PBEsol gives tetragonal EuCo4P3 (space group P4/mmm, #123) (under biaxial strain of -1% in the (001) plane) a net spin moment of 0.85 Bohr magnetons per atom.
PBEsol gives PuCo2Si2 (space group Fmmm) (+0.75% uniaxial strain along [100]) a net spin moment of 0.00 Bohr magnetons per atom.
optB88-vdW gives CrMoPt2Ni12 (space group Cmmm) (+4.5% shear strain between [001] and [010]) a net spin moment of 0.07 Bohr magnetons per atom.
PBEsol+U predicts that rhombohedral Ca3NiMnO6 (space group R-3c, #167) (under biaxial strain of -3.6% in the (11-20) plane) (remark: not the ground state) has a net spin moment of 0.45 Bohr magnetons per atom.
HSE06 predicts that Mn4CoPtNi4 (space group P4/m) (+2% biaxial strain in the (001) plane) (remark: not the ground state) has a net spin moment of 2.08 Bohr magnetons per atom.
PBEsol gives cubic WCo7 (space group Fm-3m, #225) a net spin moment of 0.96 Bohr magnetons per atom.
LDA+U gives rhombohedral NiMoF6 (space group R-3, #148) a net spin moment of 0.00 Bohr magnetons per atom.
PBEsol predicts that orthorhombic Mn4Pt2LiCu (space group C222, #21) has a net spin moment of 0.03 Bohr magnetons per atom.